compound, space group, case, functional, remark, result, experiment
magnesium zinc telluride (Mg3Zn5Te8), Pm, -, DFT (PBE), -, density ρ 4.488 g/cm³; ⟨dNN⟩ 2.696 Å; lattice parameter a 7.563 Å; lattice constant b 8.957 Å; unit-cell edge length c 7.760 Å; interaxial angle β in the conventional cell 90.26 deg, -
cotunnite-type CaH2, Pnma, -2.4% biaxial strain in the (010) plane, DFT (PBE), -, "lowest optical-branch frequency at the BZ center (negative for an imaginary mode) 122.3 cm^-1; mean electronic dielectric constant ε∞ 4.524; n_avg (long-wavelength limit, mean over directions) 2.127", -
SnSi2O6, C2, under biaxial strain of -2.4% in the (100) plane, HSE06@PBE, -, computed direct band gap 5.474 eV, -
HfS3 (hafnium trisulfide), -, "2D form, in the unit cell of TiS3", HSEsol, "doubtful: the step to a band edge, which was taken from another method's bands, may not hold here", computed energy band gap 1.05 eV, -
InPS2Te2, C2, -, PET-OMAD-S+D3(BJ) (machine-learned potential), doubtful: it relaxed to a cell whose proportions differ from the given one's by over 8%, formation energy from the elements -0.13 eV per atom, -
indium gallium phosphide (In3GaP4), R3m, under uniaxial strain of +2% in the [0001] direction, PET-OMat-S (machine-learned potential), -, strain energy Es 3.536 meV atom⁻¹; uniaxial stress (tension positive) 2.243 GPa, -
IrO2, P42/mnm, -, MACE-MPA-0 (machine-learned potential), -, formation energy from the elements -0.94 eV per atom, "formation enthalpy -57.7 kcal/mol (TiO2 type, 298 K)"
FeCo3 intermetallic, Cmmm, under uniaxial strain of +1.5% in the [001] direction, DFT (PBEsol), -, magnetization M 1.82 μB/atom, -
α-tungsten trioxide, P4/nmm, -, AM05, -, Hill-averaged shear modulus GH 95.58 GPa; E_VRH 241.5 GPa; stiffness matrix element C11 344.0 GPa; stiffness matrix element C12 199.6 GPa; stiffness matrix element C13 92.28 GPa, -
NiAl2 intermetallic, P-3m1, under uniaxial strain of -2.4% in the [0001] direction, DFT (PBEsol), -, lowest optical-branch frequency at the BZ center (negative for an imaginary mode) 183.4 cm^-1, -
SnHfSi2O8, I-4m2, -, HSE06@PBE, -, computed energy band gap 4.76 eV, -
platinum nickel silicide (PtNiSi2), Pmc2_1, under uniaxial strain of -4.5% in the [001] direction, PET-OMAD-S (machine-learned potential), -, strain energy Es 17.16 meV atom⁻¹; uniaxial stress (tension positive) -9.846 GPa, -